Calculated properties

rSCAN gives Ru in Fm-3m an average DOS within approximately ±0.2 eV of the Fermi level of 1.050 states/eV per atom and a total energy relative to the hexagonal close-packed (A3) phase of 128.6 meV per atom. DFT (PBE) gives DyAuGe in No. 186 an average DOS within approximately ±0.2 eV of the Fermi level of 1.780 states/eV per atom, a degree of spin polarisation around E_F of -94.98 % and a maximum local spin moment of 4.879 μB.